First-principles data

crystal, symmetry, theory, remark, result
SrAs2SeS3, P1, r²SCAN, doubtful, hole conductivity effective mass (directional harmonic mean) 1.278 m₀
ordered CsK0.5Rb0.5Te0.5Se2.5, No. 8, r²SCAN, -, hole conductivity effective mass (directional harmonic mean) 2.005 m₀; alloy formation enthalpy from the Cm parent compounds Cs2KRbTe6 and Cs2KRbSe6 -26.29 meV/atom
In2Al6AsPSb6, Cm, r²SCAN, -, hole conductivity effective mass (directional harmonic mean) 0.166 m₀; alloy formation enthalpy from the Pm parent compounds InAl3AsSb3 and InAl3PSb3 0.131 meV/atom
Zn2SnRb2Te4, No. 12, PBEsol, -, hole conductivity effective mass (directional harmonic mean) 0.553 m₀; G_VRH 13.32 GPa; isotropic Young's modulus in the Voigt–Reuss–Hill (VRH) scheme 33.53 GPa; Poisson's ratio from the Hill-averaged bulk and shear moduli 0.259; longitudinal wave velocity of the polycrystalline aggregate 2.806 km/s